Relaxed structures from a DFT study of atomic H adsorbed on Co/Si-terminated CoSi(100) precovered with 5.1 I per nm²

They can include metastable forms and reference structures, such as a clean host or a free molecule. Learned potentials proposed many of the starting structures, and made any amorphous part.

A slab (Co48HI6Si48), relaxed in rev-vdW-DF2 with the first 48 atoms held:
103
Lattice="12.4992 0 0 -3.1248 9.3744 0 0 0 22.5" pbc="T T F"
Co 0 2.219 6
Co 6.25 2.219 6
Co 3.125 5.344 6
Co 9.374 5.344 6
Co 0 8.469 6
Co 6.25 8.469 6
Si 0.983 0 6.055
Si 7.232 0 6.055
Si 4.107 3.125 6.055
Si 10.357 3.125 6.055
Si 0.983 6.25 6.055
Si 7.232 6.25 6.055
Si 4.687 0.58 6.874
Si 10.937 0.58 6.874
Co 2.468 1.562 6.929
Co 8.718 1.562 6.929
Si 1.562 3.704 6.874
Si 7.812 3.704 6.874
Co -0.657 4.687 6.929
Co 5.593 4.687 6.929
Si -1.562 6.829 6.874
Si 4.687 6.829 6.874
Co 2.468 7.812 6.929
Co 8.718 7.812 6.929
Co 4.687 2.468 8.21
Co 10.937 2.468 8.21
Co 1.562 5.593 8.21
Co 7.812 5.593 8.21
Co -1.562 8.718 8.21
Co 4.687 8.718 8.21
Si 0.58 1.562 8.264
Si 6.829 1.562 8.264
Si 3.704 4.687 8.264
Si 9.954 4.687 8.264
Si 0.58 7.812 8.264
Si 6.829 7.812 8.264
Co 5.344 0 9.139
Co 11.594 0 9.139
Si 3.125 0.983 9.084
Si 9.374 0.983 9.084
Co 2.219 3.125 9.139
Co 8.469 3.125 9.139
Si 0 4.107 9.084
Si 6.25 4.107 9.084
Co -0.906 6.25 9.139
Co 5.344 6.25 9.139
Si 3.125 7.232 9.084
Si 9.374 7.232 9.084
Co 0.001 2.219 10.432
Co 6.266 2.218 10.421
Co 3.14 5.341 10.417
Co 9.387 5.347 10.418
Co 0.015 8.473 10.418
Co 6.265 8.469 10.42
Si 0.987 0 10.487
Si 4.115 3.115 10.484
Si 10.361 3.116 10.491
Si 0.99 6.245 10.48
Si 7.237 6.245 10.48
Si 4.112 9.368 10.481
Si 4.696 0.552 11.328
Si 10.944 0.56 11.329
Co 2.48 1.545 11.331
Co 8.734 1.54 11.332
Si 1.569 3.677 11.326
Si 7.819 3.668 11.327
Co -0.643 4.668 11.329
Co 5.608 4.662 11.327
Si -1.55 6.816 11.315
Si 4.692 6.793 11.322
Co 2.478 7.794 11.323
Co 8.73 7.796 11.327
Co 4.737 2.464 12.6
Co 1.609 5.596 12.591
Co 7.844 5.579 12.594
Co -1.521 8.718 12.602
Co 4.717 8.699 12.589
Co 10.975 2.483 12.653
Si 9.947 4.697 12.736
Si 0.589 1.496 12.823
Si 6.844 1.499 12.817
Si 3.711 4.62 12.801
Si 0.587 7.749 12.807
Si 6.833 7.725 12.794
Si 9.426 0.829 13.508
Si 3.218 0.907 13.542
Co 2.233 2.989 13.49
Co 8.537 2.978 13.502
Si 6.337 4.019 13.548
Si 0.114 4.053 13.541
Co -0.902 6.116 13.478
Co 5.351 6.103 13.487
Si 3.209 7.15 13.537
Si 9.459 7.171 13.543
Co 2.232 9.235 13.49
Co 8.459 9.242 13.482
H 10.131 2.893 14.017
I 4.511 0.17 15.882
I 10.711 0.203 15.864
I 1.398 3.314 15.88
I 7.574 3.31 15.869
I -1.751 6.407 15.873
I 4.523 6.427 15.877

A slab (Co48HI6Si48), relaxed in rev-vdW-DF2 with the first 48 atoms held:
103
Lattice="12.4992 0 0 -3.1248 9.3744 0 0 0 22.5" pbc="T T F"
Co 0 2.219 6
Co 6.25 2.219 6
Co 3.125 5.344 6
Co 9.374 5.344 6
Co 0 8.469 6
Co 6.25 8.469 6
Si 0.983 0 6.055
Si 7.232 0 6.055
Si 4.107 3.125 6.055
Si 10.357 3.125 6.055
Si 0.983 6.25 6.055
Si 7.232 6.25 6.055
Si 4.687 0.58 6.874
Si 10.937 0.58 6.874
Co 2.468 1.562 6.929
Co 8.718 1.562 6.929
Si 1.562 3.704 6.874
Si 7.812 3.704 6.874
Co -0.657 4.687 6.929
Co 5.593 4.687 6.929
Si -1.562 6.829 6.874
Si 4.687 6.829 6.874
Co 2.468 7.812 6.929
Co 8.718 7.812 6.929
Co 4.687 2.468 8.21
Co 10.937 2.468 8.21
Co 1.562 5.593 8.21
Co 7.812 5.593 8.21
Co -1.562 8.718 8.21
Co 4.687 8.718 8.21
Si 0.58 1.562 8.264
Si 6.829 1.562 8.264
Si 3.704 4.687 8.264
Si 9.954 4.687 8.264
Si 0.58 7.812 8.264
Si 6.829 7.812 8.264
Co 5.344 0 9.139
Co 11.594 0 9.139
Si 3.125 0.983 9.084
Si 9.374 0.983 9.084
Co 2.219 3.125 9.139
Co 8.469 3.125 9.139
Si 0 4.107 9.084
Si 6.25 4.107 9.084
Co -0.906 6.25 9.139
Co 5.344 6.25 9.139
Si 3.125 7.232 9.084
Si 9.374 7.232 9.084
Co 0.013 2.214 10.415
Co 6.262 2.217 10.417
Co 3.141 5.343 10.419
Co 9.384 5.342 10.42
Co 0.016 8.469 10.414
Co 6.265 8.47 10.423
Si 4.11 3.118 10.48
Si 10.362 3.113 10.481
Si 0.991 6.245 10.479
Si 7.234 6.24 10.497
Si -2.14 9.366 10.483
Si 4.113 9.369 10.489
Si 4.7 0.549 11.32
Si 10.948 0.553 11.324
Co 2.481 1.534 11.33
Si 1.576 3.679 11.32
Si 7.819 3.69 11.307
Co -0.625 4.658 11.316
Co 5.618 4.658 11.33
Si -1.546 6.81 11.315
Si 4.701 6.806 11.324
Co 2.487 7.784 11.331
Co 8.73 7.77 11.348
Co 8.721 1.548 11.359
Co 4.705 2.476 12.58
Co 10.964 2.491 12.588
Co 1.594 5.617 12.584
Co 7.874 5.591 12.645
Co -1.522 8.743 12.582
Co 4.725 8.738 12.594
Si 9.997 4.648 12.746
Si 0.561 1.522 12.785
Si 6.812 1.52 12.801
Si 3.676 4.644 12.777
Si 0.568 7.771 12.784
Si 6.815 7.763 12.807
Si 3.234 0.913 13.54
Si 9.481 0.924 13.54
Co 2.2 3.019 13.465
Co 8.425 3.12 13.484
Si 0.117 4.044 13.538
Si 6.268 4.005 13.517
Co -0.914 6.146 13.459
Co 5.322 6.138 13.463
Si 3.239 7.168 13.539
Si 9.513 7.19 13.549
Co 2.204 9.271 13.47
Co 8.454 9.279 13.461
H 8.206 4.615 14.067
I 8.703 1.989 15.844
I 2.47 2.089 15.869
I -0.688 5.199 15.862
I 5.597 5.168 15.861
I 2.447 8.313 15.871
I 8.718 8.348 15.869

A slab (Co48HI6Si48), relaxed in rev-vdW-DF2 with the first 48 atoms held:
103
Lattice="12.4992 0 0 -3.1248 9.3744 0 0 0 22.5" pbc="T T F"
Co 0 2.219 6
Co 6.25 2.219 6
Co 3.125 5.344 6
Co 9.374 5.344 6
Co 0 8.469 6
Co 6.25 8.469 6
Si 0.983 0 6.055
Si 7.232 0 6.055
Si 4.107 3.125 6.055
Si 10.357 3.125 6.055
Si 0.983 6.25 6.055
Si 7.232 6.25 6.055
Si 4.687 0.58 6.874
Si 10.937 0.58 6.874
Co 2.468 1.562 6.929
Co 8.718 1.562 6.929
Si 1.562 3.704 6.874
Si 7.812 3.704 6.874
Co -0.657 4.687 6.929
Co 5.593 4.687 6.929
Si -1.562 6.829 6.874
Si 4.687 6.829 6.874
Co 2.468 7.812 6.929
Co 8.718 7.812 6.929
Co 4.687 2.468 8.21
Co 10.937 2.468 8.21
Co 1.562 5.593 8.21
Co 7.812 5.593 8.21
Co -1.562 8.718 8.21
Co 4.687 8.718 8.21
Si 0.58 1.562 8.264
Si 6.829 1.562 8.264
Si 3.704 4.687 8.264
Si 9.954 4.687 8.264
Si 0.58 7.812 8.264
Si 6.829 7.812 8.264
Co 5.344 0 9.139
Co 11.594 0 9.139
Si 3.125 0.983 9.084
Si 9.374 0.983 9.084
Co 2.219 3.125 9.139
Co 8.469 3.125 9.139
Si 0 4.107 9.084
Si 6.25 4.107 9.084
Co -0.906 6.25 9.139
Co 5.344 6.25 9.139
Si 3.125 7.232 9.084
Si 9.374 7.232 9.084
Co 0.015 2.225 10.42
Co 6.267 2.219 10.415
Co 3.125 5.338 10.434
Co 9.391 5.341 10.423
Co 0.01 8.466 10.419
Co 6.263 8.469 10.416
Si 4.115 3.117 10.481
Si 10.367 3.124 10.484
Si 0.988 6.245 10.489
Si 7.24 6.244 10.48
Si -2.14 9.372 10.477
Si 4.114 9.369 10.481
Si 4.698 0.553 11.316
Si 10.94 0.552 11.325
Co 2.481 1.542 11.32
Co 8.729 1.547 11.324
Si 1.575 3.676 11.332
Si 7.82 3.677 11.326
Co -0.623 4.673 11.341
Co 5.613 4.665 11.319
Si -1.563 6.801 11.325
Si 4.69 6.798 11.325
Co 2.482 7.785 11.34
Co 8.725 7.795 11.323
Co 4.734 2.455 12.593
Co 10.971 2.466 12.594
Co 7.85 5.592 12.596
Co -1.54 8.722 12.59
Co 4.732 8.719 12.59
Co 1.613 5.585 12.678
Si 0.555 7.785 12.75
Si 0.578 1.496 12.797
Si 6.837 1.495 12.809
Si 3.743 4.586 12.791
Si 9.955 4.622 12.804
Si 6.83 7.745 12.804
Si 3.21 0.906 13.531
Si 9.46 0.906 13.535
Co 2.229 2.977 13.482
Co 8.478 2.986 13.491
Si 0.061 4.01 13.547
Si 6.342 4.029 13.535
Co -0.912 6.121 13.487
Co 5.338 6.102 13.482
Si 9.452 7.159 13.536
Co 2.215 9.241 13.477
Co 8.472 9.236 13.49
Si 3.224 7.188 13.561
H 1.915 6.033 14.131
I 4.516 0.151 15.875
I 10.767 0.18 15.879
I 1.346 3.296 15.862
I 7.647 3.312 15.881
I -1.731 6.441 15.882
I 4.531 6.425 15.874

A slab (Co48HI6Si48), relaxed in rev-vdW-DF2 with the first 48 atoms held:
103
Lattice="12.4992 0 0 -3.1248 9.3744 0 0 0 22.5" pbc="T T F"
Co 0 2.219 6
Co 6.25 2.219 6
Co 3.125 5.344 6
Co 9.374 5.344 6
Co 0 8.469 6
Co 6.25 8.469 6
Si 0.983 0 6.055
Si 7.232 0 6.055
Si 4.107 3.125 6.055
Si 10.357 3.125 6.055
Si 0.983 6.25 6.055
Si 7.232 6.25 6.055
Si 4.687 0.58 6.874
Si 10.937 0.58 6.874
Co 2.468 1.562 6.929
Co 8.718 1.562 6.929
Si 1.562 3.704 6.874
Si 7.812 3.704 6.874
Co -0.657 4.687 6.929
Co 5.593 4.687 6.929
Si -1.562 6.829 6.874
Si 4.687 6.829 6.874
Co 2.468 7.812 6.929
Co 8.718 7.812 6.929
Co 4.687 2.468 8.21
Co 10.937 2.468 8.21
Co 1.562 5.593 8.21
Co 7.812 5.593 8.21
Co -1.562 8.718 8.21
Co 4.687 8.718 8.21
Si 0.58 1.562 8.264
Si 6.829 1.562 8.264
Si 3.704 4.687 8.264
Si 9.954 4.687 8.264
Si 0.58 7.812 8.264
Si 6.829 7.812 8.264
Co 5.344 0 9.139
Co 11.594 0 9.139
Si 3.125 0.983 9.084
Si 9.374 0.983 9.084
Co 2.219 3.125 9.139
Co 8.469 3.125 9.139
Si 0 4.107 9.084
Si 6.25 4.107 9.084
Co -0.906 6.25 9.139
Co 5.344 6.25 9.139
Si 3.125 7.232 9.084
Si 9.374 7.232 9.084
Co 0.001 2.218 10.43
Co 6.268 2.217 10.418
Co 3.14 5.34 10.414
Co 9.387 5.345 10.416
Co 0.017 8.473 10.415
Co 6.265 8.467 10.417
Si 4.114 3.114 10.485
Si 10.357 3.112 10.494
Si 0.988 6.242 10.481
Si 7.236 6.242 10.482
Si -2.138 9.373 10.486
Si 4.111 9.364 10.482
Si 4.704 0.555 11.323
Si 10.948 0.555 11.327
Co 2.488 1.536 11.334
Co 8.736 1.522 11.34
Si 1.576 3.68 11.32
Si 7.83 3.671 11.322
Co -0.642 4.657 11.339
Co 5.614 4.652 11.331
Si -1.541 6.822 11.309
Si 4.699 6.795 11.32
Co 2.484 7.78 11.33
Co 8.736 7.783 11.332
Co 4.735 2.488 12.591
Co 10.978 2.497 12.633
Co 1.605 5.618 12.579
Co 7.841 5.608 12.586
Co -1.52 8.748 12.589
Co 4.718 8.72 12.577
Si 9.933 4.734 12.738
Si 0.573 1.516 12.802
Si 6.826 1.518 12.798
Si 3.692 4.643 12.784
Si 0.572 7.775 12.789
Si 6.815 7.753 12.784
Si 9.46 0.849 13.534
Si 3.249 0.924 13.541
Co 2.213 3.024 13.465
Co 8.498 3.038 13.468
Si 6.368 4.032 13.536
Si 0.141 4.059 13.538
Co 5.331 6.137 13.466
Co -0.92 6.162 13.451
Si 3.24 7.161 13.542
Si 9.499 7.194 13.547
Co 2.21 9.273 13.464
Co 8.446 9.273 13.462
H 10.145 3.158 13.865
I -0.696 5.168 15.844
I 8.564 1.906 15.858
I 2.475 2.106 15.871
I 5.61 5.203 15.868
I 2.424 8.264 15.861
I 8.719 8.343 15.874

A slab (Co48HI6Si48), relaxed in rev-vdW-DF2 with the first 48 atoms held:
103
Lattice="12.4992 0 0 -3.1248 9.3744 0 0 0 22.5" pbc="T T F"
Co 0 2.219 6
Co 6.25 2.219 6
Co 3.125 5.344 6
Co 9.374 5.344 6
Co 0 8.469 6
Co 6.25 8.469 6
Si 0.983 0 6.055
Si 7.232 0 6.055
Si 4.107 3.125 6.055
Si 10.357 3.125 6.055
Si 0.983 6.25 6.055
Si 7.232 6.25 6.055
Si 4.687 0.58 6.874
Si 10.937 0.58 6.874
Co 2.468 1.562 6.929
Co 8.718 1.562 6.929
Si 1.562 3.704 6.874
Si 7.812 3.704 6.874
Co -0.657 4.687 6.929
Co 5.593 4.687 6.929
Si -1.562 6.829 6.874
Si 4.687 6.829 6.874
Co 2.468 7.812 6.929
Co 8.718 7.812 6.929
Co 4.687 2.468 8.21
Co 10.937 2.468 8.21
Co 1.562 5.593 8.21
Co 7.812 5.593 8.21
Co -1.562 8.718 8.21
Co 4.687 8.718 8.21
Si 0.58 1.562 8.264
Si 6.829 1.562 8.264
Si 3.704 4.687 8.264
Si 9.954 4.687 8.264
Si 0.58 7.812 8.264
Si 6.829 7.812 8.264
Co 5.344 0 9.139
Co 11.594 0 9.139
Si 3.125 0.983 9.084
Si 9.374 0.983 9.084
Co 2.219 3.125 9.139
Co 8.469 3.125 9.139
Si 0 4.107 9.084
Si 6.25 4.107 9.084
Co -0.906 6.25 9.139
Co 5.344 6.25 9.139
Si 3.125 7.232 9.084
Si 9.374 7.232 9.084
Co 0.015 2.221 10.416
Co 6.268 2.216 10.414
Co 3.124 5.34 10.432
Co 9.389 5.342 10.419
Co 0.011 8.464 10.418
Co 6.263 8.468 10.414
Si 4.115 3.113 10.481
Si 10.364 3.122 10.484
Si 0.984 6.244 10.495
Si 7.238 6.244 10.48
Si -2.14 9.368 10.481
Si 4.111 9.366 10.484
Si 4.702 0.552 11.315
Si 10.947 0.554 11.321
Co 2.486 1.531 11.324
Co 8.734 1.535 11.33
Si 1.578 3.678 11.324
Si 7.827 3.679 11.322
Co -0.62 4.659 11.343
Co 5.622 4.655 11.32
Si -1.554 6.804 11.323
Si 4.695 6.802 11.32
Co 2.484 7.774 11.348
Co 8.731 7.784 11.329
Co 4.732 2.477 12.581
Co 10.969 2.487 12.582
Co 7.847 5.617 12.583
Co -1.539 8.748 12.585
Co 4.728 8.742 12.582
Co 1.623 5.605 12.674
Si 0.562 1.519 12.787
Si 6.821 1.516 12.795
Si 3.735 4.604 12.757
Si 9.935 4.643 12.777
Si 0.547 7.799 12.769
Si 6.815 7.767 12.79
Si 3.237 0.927 13.535
Si 9.49 0.919 13.539
Co 2.203 3.019 13.457
Co 8.456 3.021 13.468
Si 0.098 4.025 13.546
Si 6.371 4.047 13.54
Co 5.318 6.142 13.456
Co -0.937 6.162 13.456
Si 9.48 7.171 13.539
Co 2.197 9.274 13.459
Co 8.451 9.273 13.467
Si 3.253 7.188 13.566
H 1.96 5.99 14.126
I 2.468 2.098 15.866
I 8.719 2.094 15.871
I -0.683 5.16 15.857
I 5.549 5.205 15.861
I 8.715 8.348 15.872
I 2.479 8.416 15.873

A slab (Co48I6Si48), relaxed in rev-vdW-DF2 with the first 48 atoms held:
102
Lattice="12.4992 0 0 -3.1248 9.3744 0 0 0 22.5" pbc="T T F"
Co 0 2.219 6
Co 6.25 2.219 6
Co 3.125 5.344 6
Co 9.374 5.344 6
Co 0 8.469 6
Co 6.25 8.469 6
Si 0.983 0 6.055
Si 7.232 0 6.055
Si 4.107 3.125 6.055
Si 10.357 3.125 6.055
Si 0.983 6.25 6.055
Si 7.232 6.25 6.055
Si 4.687 0.58 6.874
Si 10.937 0.58 6.874
Co 2.468 1.562 6.929
Co 8.718 1.562 6.929
Si 1.562 3.704 6.874
Si 7.812 3.704 6.874
Co -0.657 4.687 6.929
Co 5.593 4.687 6.929
Si -1.562 6.829 6.874
Si 4.687 6.829 6.874
Co 2.468 7.812 6.929
Co 8.718 7.812 6.929
Co 4.687 2.468 8.21
Co 10.937 2.468 8.21
Co 1.562 5.593 8.21
Co 7.812 5.593 8.21
Co -1.562 8.718 8.21
Co 4.687 8.718 8.21
Si 0.58 1.562 8.264
Si 6.829 1.562 8.264
Si 3.704 4.687 8.264
Si 9.954 4.687 8.264
Si 0.58 7.812 8.264
Si 6.829 7.812 8.264
Co 5.344 0 9.139
Co 11.594 0 9.139
Si 3.125 0.983 9.084
Si 9.374 0.983 9.084
Co 2.219 3.125 9.139
Co 8.469 3.125 9.139
Si 0 4.107 9.084
Si 6.25 4.107 9.084
Co -0.906 6.25 9.139
Co 5.344 6.25 9.139
Si 3.125 7.232 9.084
Si 9.374 7.232 9.084
Co 0.015 2.219 10.416
Co 6.265 2.218 10.417
Co 3.14 5.343 10.416
Co 9.389 5.343 10.417
Co 0.015 8.468 10.416
Co 6.265 8.468 10.416
Si 4.112 3.117 10.484
Si 10.362 3.117 10.485
Si 0.988 6.242 10.485
Si 7.238 6.242 10.485
Si -2.137 9.367 10.485
Si 4.113 9.367 10.485
Si 4.7 0.554 11.322
Si 10.95 0.555 11.322
Co 2.485 1.533 11.331
Co 8.735 1.533 11.332
Si 1.575 3.679 11.322
Si 7.825 3.68 11.323
Co -0.639 4.658 11.331
Co 5.61 4.659 11.331
Si -1.55 6.804 11.322
Si 4.7 6.804 11.322
Co 2.485 7.783 11.332
Co 8.735 7.783 11.331
Co 4.724 2.488 12.586
Co 10.974 2.488 12.587
Co 1.6 5.613 12.587
Co 7.85 5.614 12.588
Co -1.525 8.738 12.587
Co 4.725 8.737 12.587
Si 0.566 1.517 12.789
Si 6.815 1.517 12.789
Si 3.691 4.641 12.789
Si 9.941 4.641 12.789
Si 0.566 7.766 12.789
Si 6.816 7.767 12.789
Si 3.243 0.918 13.539
Si 9.493 0.917 13.54
Co 2.207 3.018 13.467
Co 8.455 3.019 13.467
Si 0.119 4.043 13.539
Si 6.368 4.043 13.539
Co -0.918 6.144 13.467
Co 5.332 6.142 13.467
Si 3.243 7.168 13.54
Si 9.493 7.168 13.539
Co 2.206 9.268 13.467
Co 8.457 9.268 13.466
I 2.487 2.103 15.872
I 8.733 2.095 15.87
I -0.64 5.224 15.871
I 5.607 5.231 15.873
I 2.482 8.349 15.871
I 8.733 8.355 15.871
